We ran DFT (PBEsol) on a neutral Cl vacancy in a sheet of CuC4N2H4Cl2 (26-atom cell) (remark: doubtful) and found that its electron affinity is 3.96 eV. We ran PET-MAD-S 1.6 (machine-learned potential) on a neutral Ga-on-Mo antisite in MoNi9Ga2 [P4/mmm] (48-atom cell, from the pure elements) and found that its defect formation energy is -1.38 eV. When a (101)-oriented Ca3Pd2 surface [P4/mbm] (14.5 Å film) is calculated with HISS, the density of states N(E) averaged over approximately E_F ± 0.2 eV is 0.449 states/eV per atom. When neutral Pt on the Ga site in CaPtGa [P-6m2] (36-atom cell, from the pure elements) is calculated with r2SCAN meta-GGA, the defect formation energy is 0.08 eV.